In on Hf's site next to N on O's site in monoclinic HfO2 (P21/c) (in its lowest form at each charge) was studied in DD-r2SCAN (remark: the supercell may bias an open shell's anisotropy; not checked against measurements), where its strain derivative of the defect formation energy, dE_f/dε, for biaxial tension in the (001) plane, q = +3, EF at the VBM equals -46 meV/% and its first derivative of the defect formation energy with respect to tensile strain, [100] uniaxial stress, q = +3, Fermi level pinned at the top of the valence band equals -36 meV/%.